{"formula": "Y₅Cu₄Al", "sg": "No. 123", "xc": "GGA-PBEsol", "remark": "without LO-TO splitting", "highest-frequency Γ mode without LO–TO splitting [cm^-1]": 246}
{"formula": "BeCdSe₂", "sg": "No. 122", "xc": "GGA-PBEsol", "remark": "without LO-TO splitting", "highest-frequency Γ mode without LO–TO splitting [cm^-1]": 505}
{"formula": "Ni₂AgCuIn₂", "sg": "No. 156", "xc": "MACE-MPA-0 (machine-learned potential)", "remark": "without LO-TO splitting", "highest-frequency Γ mode without LO–TO splitting [cm^-1]": 191}
{"formula": "TaNb2Mo2Si10", "sg": "Fmmm", "xc": "GGA-PBEsol", "remark": "without LO-TO splitting", "highest-frequency Γ mode without LO–TO splitting [cm^-1]": 385}
{"formula": "Cu2SiSeTe2", "sg": "Cmc21", "xc": "GGA-PBEsol", "remark": "without LO-TO splitting", "highest-frequency Γ mode without LO–TO splitting [cm^-1]": 359}
{"formula": "KSrBr₃", "sg": "No. 63", "xc": "SevenNet-l3i5 (machine-learned potential)", "remark": "without LO-TO splitting", "highest-frequency Γ mode without LO–TO splitting [cm^-1]": 140}
{"formula": "BaRuRhP₂", "sg": "No. 119", "xc": "GGA-PBEsol", "remark": "without LO-TO splitting", "highest-frequency Γ mode without LO–TO splitting [cm^-1]": 401}
{"formula": "La₅SiTe₄", "sg": "No. 87", "xc": "MACE-MPA-0 (machine-learned potential)", "remark": "without LO-TO splitting", "highest-frequency Γ mode without LO–TO splitting [cm^-1]": 212}
{"formula": "ordered Hg₀.₂₅Zn₀.₇₅Se", "sg": "No. 156", "xc": "GGA-PBEsol", "remark": "without LO-TO splitting", "highest-frequency Γ mode without LO–TO splitting [cm^-1]": 231}
{"formula": "Ca₄Pd₂N", "sg": "No. 139", "xc": "GGA-PBEsol", "remark": "without LO-TO splitting", "highest-frequency Γ mode without LO–TO splitting [cm^-1]": 408}
{"formula": "Ti₃Ir₂Pt", "sg": "No. 123", "xc": "SevenNet-l3i5 (machine-learned potential)", "remark": "without LO-TO splitting", "highest-frequency Γ mode without LO–TO splitting [cm^-1]": 265}
{"formula": "RuNi₄Ga₅", "sg": "No. 123", "xc": "MACE-MPA-0 (machine-learned potential)", "remark": "without LO-TO splitting", "highest-frequency Γ mode without LO–TO splitting [cm^-1]": 216}